Calculated properties

| formula | case | functional | remark | smallest r(O–Si) to a substrate atom [Å] | largest O(adsorbate)–Si(surface) bond distance [Å] | vertical distance above the highest heavy atom of the adsorbate-free surface [Å] |
|---|---|---|---|---|---|---|
| bare 4H-SiC(11-20) | O atom (bonded to 3 Si of the surface) of adsorbed atomic O, coverage 0.93 per nm² | r²SCAN+rVV10 | a bond of the surface opens | 1.74 | 1.83 | -0.3 |